Within DFT (PBEsol), CsLiMgO2 in C2/m is found to have a mean electronic relative permittivity of 3.586 and a long-wavelength refractive index (mean over directions) of 1.894.
BeCa2O3 in Imm2 was studied in r2SCAN+D3(BJ)-ATM, where its lowest optical phonon at the zone centre (negative if imaginary) equals -186.3 cm⁻¹, its mean electronic relative permittivity equals 3.686 and its long-wavelength refractive index (mean over directions) equals 1.920.